Simulation summary

r²SCAN gives MgCd2ZnTe4 (I-4) a volume of 33.1 Å³ per atom.
r²SCAN predicts that Ga4P3Sb (Amm2) (on the lattice of In4P3Sb) (remark: without LO-TO splitting) has a top zone-centre optical mode of 275 1/cm.
GGA-PBEsol predicts that monoclinic NiW3B4 (Cm, monoclinic) (remark: without LO-TO splitting) has a top zone-centre optical mode of 762 1/cm.
GGA-PBEsol gives tetragonal Ta3VW4 (P4/mmm, tetragonal) a ρ(300 K) of 6.8 μΩ-cm.
PET-MAD-S 1.6 (machine-learned potential) gives monoclinic Sn2SiGe3 (Cm, monoclinic) a Voigt–Reuss–Hill shear modulus of 31.93 GPa, a Young's modulus (Voigt–Reuss–Hill average) of 80.48 GPa, a Poisson's ratio (Hill) of 0.260, an empirical-model Hv of 4.821 GPa, a polycrystalline longitudinal elastic wave velocity vl of 4.395 km/s and a S-wave velocity of the polycrystalline material of 2.501 km/s.
PET-OMat-S (machine-learned potential) predicts that trigonal Ti2CrN (P-3m1, trigonal) has a formation energy from the elements of -0.78 eV atom⁻¹.
r²SCAN predicts that monoclinic Na5InO4 (P2/m, monoclinic) has a volume of 12.9 Å³ per atom.
GGA-PBEsol predicts that tetragonal Ca3Hg2Ga (P4/mmm, tetragonal) has a formation energy from the elements of -0.56 eV atom⁻¹.
LDA+SOC predicts that orthorhombic ordered Hg0.25Zn0.75Te (Amm2, orthorhombic) has a calculated energy band gap of 0.29 eV.
PET-MAD-S 1.6 (machine-learned potential) gives rhombohedral Li4AgCl5 (R3m, rhombohedral) (-2% [1-100] uniaxial strain) a volume of 21.5 Å³ per atom.
MACE-MPA-0 (machine-learned potential) predicts that rhombohedral ordered Ba0.8Ca0.2Te (R-3m, rhombohedral) has a single-crystal elastic constant C44 of 25.33 GPa, a Poisson's ratio (Hill) of 0.246, a polycrystalline longitudinal elastic wave velocity vl of 3.417 km/s, a S-wave velocity of the polycrystalline material of 1.982 km/s and an elastic Debye temperature θD of 188.5 K.
HSE predicts that trigonal TaW2MoP4 (P3m1, trigonal) has a calculated energy band gap of 0.00 eV.
GGA-PBEsol gives orthorhombic Al2NP (Pmc21, orthorhombic) (remark: without LO-TO splitting) a top zone-centre optical mode of 665 1/cm.
r²SCAN predicts that hexagonal LaAl (P63/mmc, hexagonal) has a ρ(300 K) of 65.6 μΩ-cm.
PET-OMat-S (machine-learned potential) gives orthorhombic AgAuSn8 (C222, orthorhombic) (+2% (100) biaxial strain) (remark: without LO-TO splitting) a top zone-centre optical mode of 127 1/cm.
HSE gives triclinic Tl2SeSO5 (P1, triclinic) (lattice fixed to that of Cs2SeSO5) a lowest ω_opt(Γ) (< 0 if imaginary) of 21.91 1/cm.
r2SCAN+rVV10 predicts that Pd2Sn2Se5S (Cm) has a volume of 26.0 Å³ per atom.
MACE-MPA-0 (machine-learned potential) predicts that trigonal CaIrRhO6 (P312, trigonal) has a single-crystal elastic constant C44 of 31.10 GPa, a Poisson's ratio (Hill) of 0.327, a polycrystalline longitudinal elastic wave velocity vl of 4.878 km/s, a S-wave velocity of the polycrystalline material of 2.471 km/s and an elastic Debye temperature θD of 346.9 K.
DFT-LDA predicts that monoclinic GaAl3P3As (Pm, monoclinic) has a calculated direct gap Eg,dir of 1.327 eV.
HSE gives orthorhombic cobalt digermanide (Pnnm, orthorhombic) a volume of 14.8 Å³ per atom.
SevenNet-0 (machine-learned potential) gives TiRuCoGa (F-43m) (at 4 GPa) a volume of 13.2 Å³ per atom.
HSE gives In3AlS6 (R3) a calculated direct gap Eg,dir of 2.140 eV and an orientationally averaged effective hole mass (harmonic average) of 0.658 mₑ.
LAK predicts that rhombohedral InAlO3 (R3m, rhombohedral) has a calculated energy band gap of 3.03 eV.
AM05 predicts that orthorhombic V6Mo3MnCr2 (Cmmm, orthorhombic) has a DOS within ~0.4 eV of EF of 0.794 states/eV per atom.
GGA-PBEsol predicts that Na2Rh (Fm-3m) has a volume of 25.3 Å³ per atom.
DFT-LDA gives orthorhombic WMo2 (Cmme, orthorhombic) a volume of 15.2 Å³ per atom.
GGA-PBEsol predicts that rhombohedral KInS2 (R-3m, rhombohedral) (remark: without LO-TO splitting) has a top zone-centre optical mode of 281 1/cm.
DFT-LDA gives RuAl (P42/mmc) a DOS within ~0.2 eV of EF of 1.036 states/eV per atom.
r²SCAN gives trigonal ordered Sn0.125Si0.875 (P3m1, trigonal) (+1.2% (0001) biaxial strain) a volume of 22.2 Å³ per atom.
r²SCAN gives SrIr2As2 (I4/mmm) a DOS within ~0.2 eV of EF of 0.401 states/eV per atom.
r2SCAN+SOC gives hexagonal Ba2AgAuAs2 (P-6m2, hexagonal) a volume of 27.6 Å³ per atom.
GGA-PBEsol gives D022 TaNi3 (+2.4% (100) biaxial strain) a lowest ω_opt(Γ) (< 0 if imaginary) of 153.9 1/cm.